Computed values

α-cristobalite SiO2(101) with 4.9 single silanols per nm², C atom (in C3H7Cl3MoO; bonded to 3 H and C; one of 2 alike) of the adsorbed product of the step O-MoCl4* + iPrOH → O-MoCl3(OiPr)* + HCl (earlier: MoCl5 binds at O-H and loses Cl as HCl), coverage 0.61 per nm² | HSE06 ΔSCF on r²SCAN+rVV10 geometries (remark: its lab check passed, but had no case like this; the product may have lower forms) | C 1s binding energy (referenced to the vacuum level of the adsorbate-free surface, calibrated to one measured line): 290.46 eV
hydroxylated α-Al2O3(0001), with 15.3 bridging OH per nm², C atom (in C8H24N4Ta; bonded to 3 H and N; one of 8 alike) of the adsorbed product of the step O-H* + Ta(NMe2)5 → O-Ta(NMe2)4* + HNMe2, coverage 0.73 per nm² | HSE06 ΔSCF on r²SCAN+rVV10 geometries (remark: its lab check passed, but had no case like this; the product may have lower forms) | C 1s binding energy (referenced to the vacuum level of the adsorbate-free surface, calibrated to one measured line): 289.46 eV
bare Ru(0001), C atom (in C8H24N4Ta; bonded to 3 H and N; one of 8 alike) of reacted Ta(NMe2)5 (split into C8H24N4Ta (on Ru) and C2H6N (on Ru)), coverage 0.99 per nm² | PBEsol ΔSCF on r²SCAN+rVV10 geometries (remark: its lab check passed, but had no case like this; other products may be lower) | C 1s binding energy (referenced to the Fermi level, calibrated to one measured line): 285.57 eV
adsorbate-free Mo(110), C atom (bonded to 2 H, C and Zn) of intact adsorbed ZnEt2, surface coverage 0.89 nm⁻² | RPBE ΔSCF on r²SCAN+rVV10 geometries (remark: its lab check passed, but had no case like this; at best metastable, as a reacted form is lower) | C 1s binding energy (referenced to the Fermi level, calibrated to one measured line): 283.22 eV
a-InGaZnO4 with OH coverage of 6.9 nm⁻², C atom (bonded to O, and to O and Ga of the surface) of intact adsorbed CO, surface coverage 0.86 nm⁻² | r²SCAN ΔSCF on r²SCAN+rVV10 geometries (remark: its lab check passed, but had no case like this; one small patch, and a learned potential made the glass; the surface is metastable, as it has a lower form; at best metastable, as a reacted form is lower; a bond of the surface opens; less sure, as electrons probably drifted into a level that the hole pulls down) | C 1s binding energy (referenced to the vacuum level of the adsorbate-free surface, calibrated to one measured line): 292.31 eV
clean monoclinic HfO2(-111) surface, C atom (in C3H8N; bonded to 3 H and N) of the adsorbed product of the step Hf(NEtMe)4 → Hf(NEtMe)3* + NEtMe*, surface coverage 0.76 nm⁻² | r²SCAN ΔSCF on r²SCAN+rVV10 geometries (remark: its lab check passed, but had no case like this; the product may have lower forms) | C 1s binding energy (referenced to the vacuum level of the adsorbate-free surface, calibrated to one measured line): 290.10 eV
adsorbate-free (111) surface of CoSi2 with Si/Co/Si as its top three atomic layers, C atom (bonded to H and 2 C; one of 5 alike) of intact adsorbed MgCp2, surface coverage 0.91 nm⁻² | PBEsol ΔSCF on r²SCAN+rVV10 geometries (remark: its lab check passed, but had no case like this; partly dissociated, with a bond stretched by over 18%) | C 1s binding energy (referenced to the Fermi level, calibrated to one measured line): 284.18 eV
bare Si(100) p(2×2) surface with tilted dimers, C atom (bonded to 2 H, N and C) of intact adsorbed HNEtMe, surface coverage 0.85 nm⁻² | r²SCAN ΔSCF on r²SCAN+rVV10 geometries | C 1s binding energy (referenced to the vacuum level of the adsorbate-free surface, calibrated to one measured line): 291.49 eV
bare RuAl(110), C atom (bonded to 3 H and Al) of intact adsorbed AlMe2Cl, coverage 1.00 per nm² | RPBE ΔSCF on r²SCAN+rVV10 geometries (remark: its lab check passed, but had no case like this; at best metastable, as a reacted form is lower) | C 1s binding energy (referenced to the Fermi level, calibrated to one measured line): 283.13 eV
OH-terminated m-ZrO2(-111) (4.5 bridging OH nm⁻²), C atom (bonded to 2 O and C) of intact adsorbed acetic acid, surface coverage 0.75 nm⁻² | r²SCAN ΔSCF on r²SCAN+rVV10 geometries (remark: its lab check passed, but had no case like this; at best metastable, as a reacted form is lower; a bond of the surface opens; less sure, as electrons probably drifted into a level that the hole pulls down) | C 1s binding energy (referenced to the vacuum level of the adsorbate-free surface, calibrated to one measured line): 293.76 eV
bare C54-TiSi2(001), C atom (bonded to 3 H and Al, and to Ti of the surface; one of 3 alike) of intact adsorbed AlMe3, coverage 0.64 per nm² | r²SCAN ΔSCF on r²SCAN+rVV10 geometries (remark: its lab check passed, but had no case like this; the thin slab distorts; the surface is metastable, as it has a lower form; a bond of the surface opens) | C 1s binding energy (referenced to the Fermi level, calibrated to one measured line): 284.10 eV
NH2- and NH-covered beta-phase Si3N4(0001) (6.0 and 6.0 per nm², respectively), C atom (in C7H14HfN3; bonded to 3 H and N; one of 2 alike) of the adsorbed product of the step N-Hf(C5H5)(NMe2)2* + N2H4 → N-Hf(C5H5)(NMe2)(NHNH2)* + HNMe2 (earlier: HfCp(NMe2)3 binds at N-H and loses NMe2 as HNMe2), surface coverage 0.67 nm⁻² | HSE06 ΔSCF on r²SCAN+rVV10 geometries (remark: its lab check passed, but had no case like this; the product may have lower forms) | C 1s binding energy (referenced to the vacuum level of the adsorbate-free surface, calibrated to one measured line): 289.63 eV
adsorbate-free Co(0001), C atom (bonded to 3 H and Si; one of 3 alike) of intact adsorbed SiMe3(NMe2), surface coverage 1.19 nm⁻² | r²SCAN ΔSCF on r²SCAN+rVV10 geometries (remark: its lab check passed, but had no case like this; the hole is probably overscreened in this small cell) | C 1s binding energy (referenced to the Fermi level, calibrated to one measured line): 284.06 eV
clean anatase TiO2(101) surface, C atom (in C5HF6O2; bonded to O and 2 C; one of 2 alike) of reacted hexafluoroacetylacetone (enol) (split into C5HF6O2 (on Ti) and H (on O)), surface coverage 0.86 nm⁻² | HSE06 ΔSCF on r²SCAN+rVV10 geometries (remark: its lab check passed, but had no case like this; other products may be lower; less sure, as electrons probably drifted into a level that the hole pulls down) | C 1s binding energy (referenced to the vacuum level of the adsorbate-free surface, calibrated to one measured line): 293.17 eV
bare cubic TaN(100), distorted, C atom (in C3H5O2; bonded to 2 H and 2 C) of reacted EtCOOH (split into C3H5O2 (on Ta) and H (on Ta)), coverage 0.65 per nm² | PBEsol ΔSCF on r²SCAN+rVV10 geometries (remark: its lab check passed, but had no case like this; the thin slab distorts; the surface is metastable, as it has a lower form; the slab is probably too thin, so it may be 0.4 eV off; other products may be lower; the hole is probably overscreened in this small cell) | C 1s binding energy (referenced to the Fermi level, calibrated to one measured line): 286.26 eV
adsorbate-free W(110), C atom (bonded to 2 C, and to 3 W of the surface; one of 2 alike) of intact adsorbed 3-hexyne, surface coverage 0.88 nm⁻² | PBEsol ΔSCF on r²SCAN+rVV10 geometries (remark: its lab check passed, but had no case like this) | C 1s binding energy (referenced to the Fermi level, calibrated to one measured line): 284.27 eV